HSE06 run on Pb4SnSTe4 in Cm, (010) slab, film 4.6 angstroms in thickness (remark: doubtful: it includes the strain energy of another functional's geometry) finished: surface energy = 0.1 J/m2